Calculated properties

Formula & Space group & System & Theory & Remark & Energy of N2's fragments side by side in RPBE [eV] \\
\hline
La$_{7}$Sn$_{3}$C$_{2}$ (001) & No. 139 & - & RPBE & on (001), nearest to Sn & -0.46 \\
ThCo$_{2}$GeAs (001) & No. 107 & - & RPBE & on the Th side of (001), nearest to Ge & -1.55 \\
AcCuSi (112) & No. 109 & - & RPBE & on the Si side of (112), nearest to Si & -1.12 \\
CaThZr2Sb2 & Pmma & (001) surface & RPBE & on (001), next to Ca, Sb, Th and Zr & -0.40 \\